Compound	Symmetry	System	Functional	Remark	E_vac − E_CBM [eV]
LiO2Sb	P4mm, #99	isolated sheet, 4L	rev-vdW-DF2	doubtful	4.23
InSb	-	(110) slab, about 9 Å thick, with arsenic in place of the outermost antimony	HSE	-	4.01
rhombohedral Bi2Se3	R-3m	sheet, 1 layer	r2SCAN+D3(BJ)	-	4.93
Cu2S2Sr	I4/mmm, #139	(100) facet, slab thickness = 11.2 Å	r2SCAN0	-	2.84
GaS	-	sheet	PBE0@PBE	-	3.10
Hg2SeTe	R3m	(11-20) surface, 4.6 Å film	GGA-PBE	-	4.07
InGa5N6	P31m	(10-10) surface, 9.7 Å film	GGA-PBEsol	-	4.54
CrSiTeS2	-	sheet	rSCAN	not the ground state; doubtful: the k-points may have missed a band edge, or a crossing of bands	4.53
BiSbSe3	R3m, #160	isolated sheet, 1-layer	PBE+D3(BJ)	doubtful	4.95
CuPt-ordered InAs0.5Sb0.5	-	(11-20) facet, slab thickness = 8.9 Å	GGA-PBEsol	-	4.02
GdLiSe2	R-3m, #166	(11-20) facet, slab thickness = 6.1 Å	GGA-PBEsol	-	3.91
2H-AlP	-	(11-20) facet, slab thickness = 9.7 Å	GGA-PBEsol	-	4.02